1. monoclinic HfO$_{2}$ (P2$_{1}$/c), H$_\text{i}$-v$_\text{O}$ pair, 4-coordinate O site, mean O–Hf bond length 2.20 Å, spin-only moments 1 μB (charge 0) and 0 μB (charge -1), charge 0 in a higher-lying local minimum: HSE06 (remark: one charge is never the lowest (negative U); such values missed their lab check) energy released on relaxing charge state 0 from the equilibrium geometry of charge state -1 to its own 1.65 eV, energy released on relaxing charge state -1 from the equilibrium geometry of charge state 0 to its own 1.17 eV